First-principles data

[rev-vdW-DF2] (110) face of GaAs whose topmost Ga atoms each carry one OH and whose topmost As atoms each carry one H, band of the O-H stretch of weakly hydrogen-bonded OH bonded to Ga (one mode per cell) at the reacting site after the step O-H* + SiMe3(NMe2) → O-SiMe3* + HNMe2, simulation cell of 1.4 nm² (remark: not checked against measurements; the product may have lower forms): IR intensity per cell with the field normal to the surface = 35 km/mol
[HSE06 on r²SCAN geometries] a-InGaZnO (In:Ga:Zn = 1:4:1), O atom (bonded to 3 Ga at 1.89 Å), defect-free, melt-quenched sample 6 (remark: such values missed their lab check; a learned potential made the glass): ¹⁷O quadrupole coupling constant (C_Q) = 6.45 MHz
[r²SCAN+rVV10//rev-vdW-DF2] reaction Ir(EtCp)(chd)* + H* → Ir(chd)* + EtCpH* on Ir(211), EtCpH: 1-ethylcyclopentadiene, chd: 1,3-cyclohexadiene (remark: the same calculation in rev-vdW-DF2 missed its lab check; an adsorbate's ring lies on the surface, and has nearly left its metal; close to its periodic image, so may depend on the cell's size; a lower path, on which other bonds change too, may exist; a much lower path may exist; only an estimate, as no saddle converged): energy barrier measured from the isolated adsorbed reactants = 2.29 eV
[B2GP-PLYP-D3(BJ)//ωB97X-D3(BJ)] gas-phase dissociative electron attachment e⁻ + ScH(iPr)2 → ScH(iPr)⁻ + iPr (remark: not checked against measurements): 0 K thermochemical threshold energy = 2.17 eV
[DFT-r2SCAN] amorphous ternary oxide containing gallium and zinc in a mole ratio of 1 to 1, Zn atom (bonded to 4 O; to 5 O without the defect; 2.39 Å from the defect) at an O vacancy holding one H (charge +1; as H on metal; the missing O was bonded to 2 Ga and 2 Zn; nearest metals Ga at 1.8 Å, Ga at 2.1 Å, Zn at 2.4 Å, Zn at 2.4 Å and Zn at 3.5 Å) (remark: not checked against measurements; a learned potential made the glass; without the cell's charged background, about 0.2 eV higher per unit of positive charge; with the core hole its sign may differ): initial-state Zn 1s core-level shift (CLS) from the mean Zn binding energy in the defect-free film = 0.21 eV, initial-state contribution to the Zn 1s binding energy shift, referenced to the same atom with no defect present = 0.43 eV
[PBEsol on HSE06 geometries] GaN, W dopant on a Ga site (W_{Ga}), charge +2, spin 1/2, about Cs symmetry, nucleus: Ga with 4 N at 1.92 to 2.01 Å, 3.23 Å from the atom with the most spin (remark: the isotropic part lacks core polarization): Fermi contact term for ⁶⁹Ga = 169 MHz, axial hyperfine coupling constant b of ⁶⁹Ga (with A∥ = a + 2b) = 7.23 MHz
[optB88-vdW//rev-vdW-DF2] PF* on Al-terminated Ni2Al3(10-11) (remark: the same calculation in rev-vdW-DF2 missed its lab check): formation energy taking HF(g), PH3(g) and H2(g) as reference states = -1.86 eV
[finite-field PBEsol] fully passivated Si(100)-2×1 with one NH2 on each dimer atom along one side of the row and one H on each along the other, those unreacted Si-H bonds that were held in place (3 per cell) around the step N-H* + SiMe3(NMe2) → N-SiMe3* + HNMe2, simulation cell of 1.2 nm² (remark: not checked against measurements; the product may have lower forms; each bond is taken as a local mode): total IR absorption intensity of these bonds' stretches in the step's product state (E-field along the surface normal) = 46 km/mol